Calculated properties

According to r²SCAN molecular dynamics, the recoil ejection of OH from the surface of HF-modified a-HfO₂ (2.5 HF per nm² added to the bare surface) (OH launched as a whole along the outward normal, its O having 3 bonds to surface Hf and lying 1.76 Å below the outermost atom, 1.19 nm² surface cell, T = 0 K) (remark: not checked against measurements; a learned potential made the glass) has an outward kinetic energy left to the OH once it has escaped (estimated after a recoil of 8.592 eV) of 0.42 eV and an outward kinetic energy left to the OH once it has escaped (estimated after a recoil of 9.161 eV) of 1.09 eV.